Simulation summary

formula & case & method & remark & Hf 4f BE shift vs. HfF4(g) (solid from EF, gas from E_vac) [eV] \\
\hline
monoclinic HfO2(010) between TiN(001) electrodes with 3.7 more O per nm² & Hf atom (bonded to 7 O at 2.15 to 2.28 Å and 1 N at 2.19 Å; bonded to the added N; 3.1 Å into the monoclinic HfO2(010) from the electrode's outer plane) at N on O's site (2.1 Å into the monoclinic HfO2(010) from the electrode's outer plane) in a stack & PBEsol ΔSCF on r²SCAN geometries & atoms' shifts narrowly missed their lab check; one small model of the interface; the oxide's binding energies are probably too high & -8.37 \\
amorphous HfO2 film with TaN(001) top and bottom electrodes and 4.8 × 10¹⁴ cm⁻² of extra oxygen & Hf atom (bonded to 5 O at 2.00 to 2.29 Å and 1 N at 2.12 Å; bonded to the added N; 3.5 Å into the amorphous HfO2 from the electrode's outer plane) at interstitial N (1.6 Å into the amorphous HfO2 from the electrode's outer plane) in a stack & r²SCAN ΔSCF & atoms' shifts narrowly missed their lab check; one small model of the interface; the stack has a lower, rebuilt form; includes a wider rearrangement of the stack; the oxide's binding energies are probably too high & -8.39 \\
W(001)/o-Hf0.5Zr0.5O2/W(001) capacitor & Hf atom (bonded to 1 H at 2.04 Å and 6 O at 2.06 to 2.26 Å; bonded to the added H; 2.9 Å into the orthorhombic Hf0.5Zr0.5O2 from the electrode's outer plane that the polarization points towards) at interstitial H (1.4 Å outside the electrode's outer plane that the polarization points towards) in a stack & PBEsol ΔSCF on r²SCAN geometries & atoms' shifts narrowly missed their lab check; one small model of the interface; a final state screened by an electron from the metal, up to 1 eV under the poorly screened one; the oxide's binding energies are probably too high & -8.81 \\